Calculated properties

α-quartz SiO2(10-10) with 7.6 vicinal silanols per nm², surface O atom (bonded to H and Si, and to Al of the adsorbate; donating an H bond to O; 0.1 Å below the adsorbate-free surface's top heavy atom) beside intact adsorbed AlCl3, coverage 0.76 per nm²; PBEsol ΔSCF on r2SCAN+rVV10 geometries (remark: its lab check passed, but had no case like this); BE(O 1s) relative to E_vac of the surface prior to adsorption (single-line experimental calibration): 539.33 eV; O 1s binding energy shift relative to the substrate peak: 1.26 eV
clean (001)-oriented monoclinic HfO2 surface, surface O atom (bonded to 2 Hf, and to Si of the adsorbate; level with the adsorbate-free surface's top heavy atom) beside reacted SiH3(NiPr2) (split into C6H16NSi (on Hf and O) and H (on Hf)), adsorbed at a surface density of 0.95 × 10¹⁴ per cm²; PBEsol ΔSCF on r2SCAN+rVV10 geometries (remark: its lab check passed, but had no case like this; the surface is metastable, as it has a lower form; other products may be lower); BE(O 1s) relative to E_vac of the surface prior to adsorption (single-line experimental calibration): 537.16 eV; O 1s binding energy shift relative to the substrate peak: 0.97 eV